Calculated properties

Within r2SCAN, Ga2NY6 [Fm-3m, no. 225] is found to have a volume of 24 Å³/atom. Co5Fe2Ni3 [Amm2, no. 38] was studied in SevenNet-0 (machine-learned potential), where its bulk modulus equals 116 GPa. Within r2SCAN, CNaO5Pu [P6_3/mmc, no. 194] ((11-20) in-plane biaxial strain of +3.6%) is found to have a net magnetic moment of 0.4 μB/atom. Ca4O10Ti3 [I4/mmm, no. 139] (at 10 GPa) was studied in PBEsol, where its volume equals 11 Å³/atom. Mo4Nb2Ta3 [P-3m1, no. 164] was studied in HSE06, where its calculated band gap equals 0.0 eV. Within SevenNet-l3i5 (machine-learned potential), Al2C2N3V3 [R3m, no. 160] is found to have a lowest optical phonon at the zone centre (negative if imaginary) of -84.58 cm⁻¹. Co2AuCu2In [P3m1] (at 4 GPa) was studied in PBEsol, where its change in volume equals -2.303 %. ZrNi4Au4 [I4/mmm] (on the lattice of ZrPd4Au4) was studied in r2SCAN, where its density of states within about 0.2 eV of the Fermi level equals 0.557 states/eV per atom. Within rev-vdW-DF2, ScSb3S3Te3 [Pm] (remark: doubtful: the gap is so narrow that the bands may be inverted) is found to have a hole mass (harmonic mean over directions) of 0.141 m_e. Within PBEsol, AgCr4O8Zn [F-43m, no. 216] is found to have a density of states within about 0.4 eV of the Fermi level of 0.381 states/eV per atom, a spin polarisation near the Fermi level of 99.92 %, a shear modulus (Hill average) of 50.80 GPa, a Young's modulus (Hill average) of 139.8 GPa, an elastic constant C11 of 238.7 GPa and an elastic constant C12 of 161.6 GPa. AlFeMn2Ta2 [Cmcm, no. 63] was studied in PET-OMat-S (machine-learned potential), where its lowest optical phonon at the zone centre (negative if imaginary) equals 58.25 cm⁻¹. Within HISS, InPd6 [R-3, no. 148] is found to have a volume of 16 Å³/atom. Within HSE06, B2In4P5Sb [P3m1, no. 156] (in the unit cell of Ga4B2P5Sb) is found to have a calculated band gap of 0.0 eV. C10H10Cl2HgN6O2 [P-1, no. 2] was studied in M11, where its calculated band gap equals 9.0 eV. Within PBEsol, CsK3S2 [Ibam] is found to have an energy relative to the P-4m2 order of -10.15 meV/atom. Within SCAN, L12 Pd3Ti ((111) in-plane biaxial strain of -3%) is found to have a density of states within about 0.2 eV of the Fermi level of 0.382 states/eV per atom, a mean Fermi velocity of 2.626 10⁵ m/s, an energy relative to the unstrained cell of 38.03 meV/atom and a mean in-plane stress, positive in tension of -15.15 GPa.